Calculated properties

Within BEEF-vdW, the (110) surface of Pd2NiTe2 (Ibam) (10.9 Å film) (remark: doubtful: it includes the strain energy of another functional's geometry) is found to have a surface energy of 0.75 J/m². Mo replacing W (Mo_W) in trigonal Rb₃NaW₂O₈ (rubidium sodium tungsten oxide) (P3̄m1) (1 in 6) was studied in DFT-HSE06, where its calculated widest gap near the Fermi level equals 6.426 eV and its calculated gap between filled and empty levels equals 6.426 eV. Within DFT-r2SCAN, B replacing Al (B_Al) in rhombohedral AlLaO₃ (1 in 8) is found to have a lattice constant a of 5.411 Å, a lattice constant c of 13.11 Å, a mean distance from the doped site to its 6 nearest neighbours of 2.042 Å and a change in volume per atom of 0.839 %. Ga replacing Pb (Ga_Pb) (site 2 of 3) in monoclinic Pb₃Sn₂HgTe₆ (lead tin mercury telluride) (Pm) (1 in 6) was studied in TASK, where its density of states within about 0.4 eV of the Fermi level equals 0.237 states/eV per atom. The (100) surface plane of orthorhombic RhPt₅ intermetallic (Cmmm) (3.9 Å film) was studied in DFT-HSE06 (remark: doubtful: it includes the strain energy of another functional's geometry), where its surface energy equals 2.12 J/m². Within DFT-HSE06, the (110) surface plane of cubic AgInSn intermetallic (F4̄3m) (11.7 Å film) is found to have a work function of 4.19 eV. Within DFT (LDA), rhombohedral NaAuBr₂ (sodium gold bromide) (R3̄m) (remark: doubtful) is found to have a hole mass (harmonic mean over directions) of 1.548 m_e. Within r2SCAN+D3(BJ)-ATM, the (110) surface of CaYRh2 (P4/mmm) (4.8 Å film) is found to have a surface energy of 1.32 J/m². Within DFT-r2SCAN, Si replacing Ge (Si_Ge) (next to 5 Ge, 2 Mo and 3 Ti) in orthorhombic TiMo₂Ge₆ (titanium molybdenum germanide) (C222) (1 in 24) is found to have a substitution energy of -0.33 eV. Within PET-OMat-S (machine-learned potential), hexagonal Ni₂Sn₃ intermetallic (P6₃/mmc) is found to have an elastic constant C44 of 51.56 GPa, a Poisson's ratio (Hill average) of 0.310, a longitudinal speed of sound in a polycrystal of 4.264 km/s, a transverse speed of sound in a polycrystal of 2.239 km/s and an elastic Debye temperature of 278.6 K. Within DFT-HSE06, Mn replacing Cu (Mn_Cu) (site 1 of 4) in monoclinic Mg₃YCu₈ intermetallic (Cm) (1 in 24) is found to have a density of states within about 0.4 eV of the Fermi level of 0.381 states/eV per atom, a spin polarisation near the Fermi level of 0.63 %, a net spin moment of the cell of 4.711 μB and a largest spin moment on one atom of 4.247 μB. A neutral Ge vacancy (next to 2 Co and 4 Fe) in Fe5CoGe6 (P2/m) (24-atom cell) was studied in r2SCAN+rVV10, where its density of states within about 0.4 eV of the Fermi level equals 0.592 states/eV per atom, its spin polarisation near the Fermi level equals -16.51 %, its net spin moment of the cell equals 24.16 μB and its largest spin moment on one atom equals 2.478 μB.